| Crystal | Space group | Case | Method | Remark | Result |
|---|---|---|---|---|---|
| WCl6 adsorbate on Si(111) with a complete Si–H termination layer | - | non-dissociative adsorption, θ = 0.87 nm⁻² | RPBE-D3//r2SCAN+rVV10 | not checked against measurements; the gap nearly closes, so it's sensitive to the cell and method | E_ads (negative for stable adsorption) -0.52 eV |
| an O vacancy near the interface of SiO2 on Si0.5Ge0.5(001) strained to Si | - | 0.9 Å into the Si0.5Ge0.5 from interface 1, total charge 0, reaction: among the atoms of Si-Si + NH3, a step that breaks N-H and forms Si-H | r2SCAN + harmonic transition-state theory | one path at one site in one model; a more direct path may be much lower; only H's modes are counted; no tunnelling; not checked against measurements | KIE (kH/kD) of the forward reaction at 125 °C 5.3; KIE (kH/kD) of the forward reaction at 400 °C 2.8; hydrogen/deuterium rate ratio of the back reaction at 125 °C 2.0; hydrogen/deuterium rate ratio of the back reaction at 400 °C 1.7 |
| amorphous In-Ga-Zn oxide (In:Ga:Zn = 3:1:2) | - | O atom (of a hydroxyl; neighbours Ga at 1.86 Å (which has 5 O), In at 2.11 Å (6 O); H at 1.015 Å; 1.01 Å from the defect) at interstitial H (charge +1; as a hydroxyl; nearest metals Ga at 2.3 Å, In at 2.7 Å, In at 2.7 Å, In at 2.9 Å and In at 2.9 Å) | HSE06 ΔSCF on r2SCAN geometries | a learned potential made the glass; includes a lasting rearrangement of the glass; without the cell's charged background, about 0.2 eV higher per unit of positive charge | ΔBE(O 1s) relative to the O mean in the defect-free film 0.76 eV |
| HF-treated TiO2 anatase (001) (bare before treatment, 7.0 HF/nm² adsorbed) | - | 1.28 nm^2 surface supercell | r2SCAN+rVV10 | a rebuilt layer, which a real surface needn't reach; the starting surface has a lower form | average Bader charge on added H atoms coordinated to 1 O 0.62 e; mean H-O bond distance for added H coordinated to 1 O 0.976 Å |
| Li-P co-doped wurtzite GaN with 4.17% Li and 4.17% P on the cation sites | - | zero external stress, single Ga44Li2P2N48 SQS cell, lowest-lying free (unconstrained) switching path found, 48-f.u. cell | PBEsol | not checked against measurements | ferroelectric switching energy barrier 109.4 meV per formula unit |
| t-HfO2 | - | Ir-for-Hf substitution | HSE06 | this charge state isn't settled | shortest Ir–O separation, defect charge +7 1.78 Å; off-centre displacement of the Ir atom at charge +7 0.34 Å; shortest Ir–O separation, defect charge +6 1.85 Å; off-centre displacement of the Ir atom at charge +6 0.33 Å; shortest Ir–O separation, defect charge +2 1.89 Å; off-centre displacement of the Ir atom at charge +2 0.50 Å |
| VN | P-6m2 | Fe migration by the vacancy mechanism, on N's site, paired with a vacancy of N | r2SCAN | - | QTAIM (Bader) net atomic charge of Fe at the saddle point -0.79 e; magnetic moment of Fe at the transition state 0.35 μ_B; V_rel (saddle point) 11.3 Å³; shortest Fe-N interatomic distance at the saddle point 2.00 Å; shortest Fe-V interatomic distance at the saddle point 2.08 Å |
| AlN(10-10) with all top-layer Al and N atoms singly terminated by OH and H, respectively | - | etch step *Al + *NH2 + HCl(g) → *Al-Cl + NH3(g) (HCl turning NH2 into NH3; once the site has reacted with 1 HCl), supercell cross-section 0.93 nm² | HSE06-D3(BJ)//r2SCAN+rVV10 | not checked against measurements; a better way to the gas may need less; includes a rearrangement after desorption; includes the relief of any strain from the step before; other bonds change too; the surface is metastable, as it has a lower form | desorption energy of the gas-phase product 0.20 eV |
| monoclinic ZrO2 | - | Ca–Cl defect pair (Ca_Zr–Cl_O), charge 0, spin 1/2, on the O site with 3 Zr at a mean 2.09 Å, about C1 symmetry, nucleus: O with 2 Zr at 2.13 to 2.22 Å, 1 Ca at 2.31 Å, 1 Cl at 2.43 Å and 1 O at 2.44 Å, with the most spin | HSE06 | this charge is never the stable one | smallest-magnitude principal value of the ¹⁷O hyperfine tensor 70.6 MHz; intermediate-magnitude principal value of the ¹⁷O hyperfine tensor 72.0 MHz; principal component of A(¹⁷O) with the largest absolute value -279 MHz; core correction A1c to the ¹⁷O Fermi-contact hyperfine coupling 100 MHz |
| reaction Hf(NH2)Cp2Cl2* → Hf(NH2)Cp2Cl* + Cl* on Hf/N-terminated HfN(100) | - | - | harmonic transition-state theory on optB88-vdW//rev-vdW-DF2 | the same calculation in rev-vdW-DF2 missed its lab check on barriers; an adsorbate's ring lies on the surface, and has nearly left its metal | log10(kf/s⁻¹) at 200 °C 7.5; log10(kf/s⁻¹) at 300 °C 8.4; log10(kf/s⁻¹) at 400 °C 9.0 |
| transition state for H diffusion into W(100) | - | 1.2 × 10¹⁴ H atoms/cm², between the preferred subsurface site in the top 2.15 Å and the preferred site 2.15–4.3 Å deep | rev-vdW-DF2 | - | vertical position of H above the clean surface's outermost atoms -1.78 Å; distance between H and the closest W atom 1.82 Å; Bader net atomic charge Q(H) -0.43 e |
| TaN | No. 189 | one P atom captured by the Ta monovacancy, minimum-energy site among the crystallographically distinct Ta positions | r2SCAN+rVV10 on rescaled r2SCAN geometries | not checked against measurements; the small cell strains the interstitial, raising its energy; includes the vacancy's move to another kind of site | common logarithm of the vacancy content per matrix atom that puts half of the P in P–vacancy complexes at 100 °C -52.4; common logarithm of the vacancy content per matrix atom that puts half of the P in P–vacancy complexes at 400 °C -29.1; common logarithm of the vacancy content per matrix atom that puts half of the P in P–vacancy complexes at 800 °C -18.2 |
| amorphous In-Ga oxide (In:Ga = 1:2) | - | In atom (bonded to 6 O; 3.63 Å from the defect) at an O vacancy (charge 0; the missing O was bonded to 1 In and 2 Ga; nearest metals Ga at 1.2 Å, In at 2.2 Å, Ga at 2.6 Å, Ga at 2.8 Å and Ga at 3.5 Å) | HSE06 on r2SCAN geometries | such values missed their lab check, which had only other elements; a learned potential made the glass; the sign means little, as η is near 1 | nuclear quadrupole interaction constant C_Q(¹¹⁵In) 205 MHz |
| amorphous indium gallium zinc oxide (In:Ga:Zn = 5:1:6 in atomic ratio) with interstitial oxygen | - | at a site where it rests at charge 0 as a peroxide ion, with O bonded to Ga at 1.88 Å, In at 2.37 Å, and O bonded to Zn at 2.01 Å, Zn at 2.12 Å, In at 2.36 Å, Fermi level at the conduction band minimum, against ½O2 | HSE06 (relaxed in HSE06) | a learned potential made the glass; not checked against measurements, and a related check on crystals missed; one site in one model; includes a lasting rearrangement of the glass | formation energy of the defect in the -1 charge state 0.35 eV |
| rutile GeO2 | - | Al–Ga defect pair (Al_Ge–Ga_Ge), charge 0, spin 1, about Cs symmetry, nucleus: Al with 6 O at 1.84 to 2.00 Å, part of the defect, 2.0 Å from the atom with the most spin | DD-PBE0 on HSE06 geometries | - | ²⁷Al quadrupolar coupling constant -4.67 MHz; N↑ − N↓ in the atom's Voronoi cell -0.007 electrons |
| diffusion of Bi along the fcc Rh Σ5 (310)[001] symmetric tilt GB | - | - | r2SCAN | this method missed its lab check; may depend on the cell's width | energy barrier for Bi interstitial or interstitialcy migration along [001] 1.28 eV; energy barrier for Bi interstitial or interstitialcy migration along [1-30] 1.31 eV |
| amorphous GaZnO_x (Ga/Zn = 1/5) | - | O atom (bonded to 1 Ga and 3 Zn; 2.90 Å from the defect) at interstitial H (charge -1; as H on metal; nearest metals Zn at 1.7 Å, Zn at 1.8 Å, Zn at 2.8 Å, Zn at 3.3 Å and Zn at 3.4 Å) | r2SCAN | not checked against measurements; a learned potential made the glass; usually not the lowest form at this charge; without the cell's charged background, about 0.2 eV higher per unit of positive charge; with the core hole its sign may differ | O 1s BE shift (initial state only) vs. mean O BE of the defect-free film 0.14 eV; O 1s binding energy shift without final-state effects, relative to the same atom in the absence of the defect -0.21 eV |
| Al3Zr(110) surface | No. 139 | D023 structure, 17.0 Å slab, relaxed in the 1×1 cell, a cut that shares one atomic plane's atoms between the two sides, with Al outermost on both sides, for the Al atom 2.43 Å below the outermost atom | r2SCAN | r2SCAN probably overstates the clean faces' magnetism | out-of-plane displacement Δz from the bulk site (positive outward) 0.17 Å; in-plane displacement from the bulk position 0.01 Å; net Bader charge -0.37 e; closest Al–Al separation 2.805 Å |
| gaseous MoCl5(thf)⁻ | - | triplet, anion of: pentachloro(tetrahydrofuran)molybdenum | PBE0-D3(BJ)//ωB97X-D3(BJ) | the singlet is spin-contaminated, so the true gap is probably about twice this | ΔE_elec(singlet − triplet) 0.36 eV |
| 2H-WS2 | - | vacancy–H defect pair (Vac_W–H_i), 2H polytype, at the measured lattice, charge -2, Cs symmetry, local vibrational mode: the highest of 3, mainly a stretch of S-H | r2SCAN | - | KE(defect H)/KE(mode) 0.97; fraction of the mode's kinetic energy on one S atom 1.35 Å from the defect H atom 0.03; angle between the c axis and the displacement of the defect H atom 42 degrees |
| lone Pd adatom at a square-microfaceted A step on Re(0001) | - | - | PBEsol | the same calculation in r2SCAN+rVV10 missed its lab check on metal adatoms | step-foot adsorption energy, E_ads = E(slab+atom) − E(slab) − E(atom) -5.512 eV |
| isolated Au adatom on Cu(110) under 1.5% biaxial tensile strain | - | - | r2SCAN+rVV10 | not checked against measurements | Ed (hopping, easiest direction) 0.396 eV; second-lowest directional hopping barrier for surface diffusion 1.190 eV; barrier for replacement of a surface-layer atom by the adatom (exchange process) 0.395 eV |
| HCOOH adsorbed on Mo(110) precovered with 2.3 acac per nm² | - | 1.75 nm² cell, acac: acetylacetonate | r2SCAN+rVV10//rev-vdW-DF2 | the same calculation in rev-vdW-DF2 missed its lab check on clean surfaces; the layer has a lower arrangement that the search missed; the clean surface's cell may differ in width | adsorption energy relative to that on the clean surface (positive = destabilized) 0.49 eV |
| hydroxylated α-Al2O3(0001), with 15.3 bridging OH per nm² | - | reaction O-SiH2(NEt2)* + H2O → O-SiH2(OH)* + HNEt2 (co-reactant's ligand exchange; following O-H* + SiH2(NEt2)2 → O-SiH2(NEt2)* + HNEt2; the grafted Si is bonded to one O of the surface), 1.37 nm² cell | r2SCAN+rVV10 | - | highest occupied level of the slab relative to the vacuum level before the reaction -5.29 eV; lowest unoccupied eigenvalue of the slab prior to the step (E_vac = 0) -0.65 eV; change in outward dipole moment per cell from the initial surface to the transition state -0.14 e Å |